Simulation summary

| Formula | Symmetry | Method | Result | measured |
|---|---|---|---|---|
| aluminum telluride (Al2Te3) | P-3m1 | HSE06 | calculated Eg^dir 1.75 eV | Al2Te3 (hexagonal, P63mc): band gap = 2.3 eV |
| Sc2W5B7(117) slab | Cmcm | r²SCAN | workfunction 4.28 eV | - |
| CsZr6Nb6Ge12Sb8Te4 | Fmmm | r2SCAN+rVV10 | ΔEf -0.61 eV per atom | - |
| Be2AlSbTe2 | Pmmm | r2SCAN+rVV10 | volumetric mass density 3.77 g/cm³; formation energy ΔEcp relative to the most competing phases 299 meV atom⁻¹; cohesive energy (E_coh) 3.31 eV per atom | - |